First-principles data

[r²SCAN+rVV10] NaCa3AlAs2Se2 (space group P2/m): density = 3.63 g/cm³, energy above competing phases = 39 meV/atom, cohesive energy = 4.09 eV/atom
[r2SCAN] Rb6BaCa4Zr3O14 (space group C2/m): density = 4.79 g/cm³, energy above competing phases = 44 meV/atom, cohesive energy = 5.35 eV/atom
[r2SCAN] NaLi4CuAs2 (space group R3m): density = 3.74 g/cm³, cohesive energy = 2.73 eV/atom
[r2SCAN] RbMn7Ge2 (space group Cmcm): density = 4.97 g/cm³, energy above competing phases = 75 meV/atom, cohesive energy = 3.17 eV/atom, states at Fermi level = 0.43 per eV per atom
[r2SCAN] Sc3WRe5 (space group R-3m): density = 13.30 g/cm³, energy above competing phases = 2 meV/atom, cohesive energy = 6.74 eV/atom, states at Fermi level = 0.52 per eV per atom
[r2SCAN] NaLa4As2Te3 (space group R-3m): density = 5.68 g/cm³, energy above competing phases = 20 meV/atom, cohesive energy = 4.72 eV/atom, states at Fermi level = 0.29 per eV per atom
[r2SCAN] CuTe (space group F-43m): density = 6.37 g/cm³, energy above competing phases = 35 meV/atom, cohesive energy = 3.14 eV/atom, states at Fermi level = 0.74 per eV per atom [expt.: CuTe (Pmmn): density 7.1 g/cm³, cohesive energy 578 kJ/mol, or 3 eV per atom (heats of formation)]
[r2SCAN] VBO4 (space group P21): density = 2.49 g/cm³, cohesive energy = 6.19 eV/atom
[r2SCAN] Ba3Ir2O9 (space group R-3c): density = 7.65 g/cm³, energy above competing phases = -27 meV/atom, cohesive energy = 5.19 eV/atom
[r2SCAN] orthorhombic PdSn: density = 9.60 g/cm³, energy above competing phases = -45 meV/atom, cohesive energy = 4.19 eV/atom, states at Fermi level = 0.25 per eV per atom
[r2SCAN] Ba3SbN (space group Cmcm): density = 5.06 g/cm³, cohesive energy = 3.60 eV/atom
[r2SCAN] In2ZrN2 (space group P-3m1): density = 6.13 g/cm³, energy above competing phases = 200 meV/atom, cohesive energy = 4.68 eV/atom, states at Fermi level = 0.31 per eV per atom
[r²SCAN+rVV10] LaTh2Ni (space group Pnma): density = 10.02 g/cm³, energy above competing phases = 46 meV/atom, cohesive energy = 5.62 eV/atom, states at Fermi level = 1.15 per eV per atom
[r2SCAN] Sc2Mn3Ge (space group Ama2): density = 5.40 g/cm³, energy above competing phases = 67 meV/atom, cohesive energy = 3.97 eV/atom, states at Fermi level = 0.64 per eV per atom
[r²SCAN+rVV10] PbSiO3 (space group C2/c): density = 6.22 g/cm³, energy above competing phases = 57 meV/atom, cohesive energy = 5.64 eV/atom [expt.: PbSiO3 (alamosite, monoclinic, P2/c): density 6.49 g/cm³]
[r²SCAN+rVV10] K3Al12O4N10 (space group I-42m): density = 2.57 g/cm³, energy above competing phases = 99 meV/atom, cohesive energy = 5.54 eV/atom, states at Fermi level = 0.09 per eV per atom
[r²SCAN+rVV10] LaInSeS2 (space group Pnma): density = 5.39 g/cm³, energy above competing phases = 53 meV/atom, cohesive energy = 4.73 eV/atom
[r2SCAN] TaNb2Ni9 (space group I4/mmm): density = 10.29 g/cm³, energy above competing phases = 5 meV/atom, cohesive energy = 5.52 eV/atom, states at Fermi level = 0.38 per eV per atom
[r2SCAN] YRh2B2 (space group Fddd): density = 7.37 g/cm³, energy above competing phases = 24 meV/atom, cohesive energy = 6.22 eV/atom, states at Fermi level = 0.39 per eV per atom
[r²SCAN+rVV10] Ni6InTe (space group P-6m2): density = 9.90 g/cm³, cohesive energy = 4.33 eV/atom, states at Fermi level = 0.784 per eV per atom
[r2SCAN] LiMnNiSn (space group F-43m): density = 6.98 g/cm³, energy above competing phases = -3 meV/atom, cohesive energy = 3.48 eV/atom, states at Fermi level = 0.25 per eV per atom
[r²SCAN+rVV10] TlPO2F2 (space group Cmcm): density = 5.23 g/cm³, energy above competing phases = 38 meV/atom, cohesive energy = 4.53 eV/atom
[r2SCAN] TaWC2 (space group P63/mmc): density = 15.12 g/cm³, energy above competing phases = 192 meV/atom, cohesive energy = 8.01 eV/atom, states at Fermi level = 0.44 per eV per atom
[r2SCAN] Sc5Pt3 (space group P63/mcm): density = 8.66 g/cm³, energy above competing phases = 29 meV/atom, cohesive energy = 5.73 eV/atom, states at Fermi level = 0.91 per eV per atom